r²SCAN predicts that TiTa2Co9 (P-3m1) has an enthalpy of formation of -0.1 eV/atom.